Calculated properties

- TiSHBr (R3m, no. 160): rVV10 lowest zone-center optical phonon frequency (negative if imaginary) 138.9 cm^-1, photon energy at which the absorption coefficient reaches 10 μm⁻¹ 1.361 eV, optical reflectivity at a wavelength of 589 nm 34.20 %, n at 589 nm 3.766, extinction coefficient at 589 nm 0.421, n at 193 nm 1.343
- Pd<sub>2</sub>FeCo (Imm2, no. 44): LDA lowest zone-center optical phonon frequency (negative if imaginary) -52.25 cm^-1
- SrScPt<sub>2</sub>Ga<sub>2</sub> (P-3m1, no. 164): HSEsol lowest zone-center optical phonon frequency (negative if imaginary) 64.13 cm^-1
- Ba3SnBr2 (Immm): PET-OMat-S (machine-learned potential) lowest zone-center optical phonon frequency (negative if imaginary) 43.42 cm^-1